Task: estimate the r2SCAN+rVV10 result for monoclinic HfO2, space group P21/c, with Lu on 6.25% and Ta on 6.25% of cation sites (stress-free, one quasi-random Hf28Lu2Ta2O64 cell).
Answer: mean Bader charge on Lu atoms 2.21 e, mean Bader charge on Hf atoms 2.72 e, mean Bader charge on Ta atoms 3.04 e and mean Bader charge on O atoms -1.35 e